DFT results

According to WC, MgHgCd2Te4 (I-4) (remark: doubtful: it includes the strain energy of another functional's geometry) has an energy of mixing ΔE_mix (reference states: MgCdTe2 and HgCdTe2, both in space group I-42d) of 3.581 meV/atom.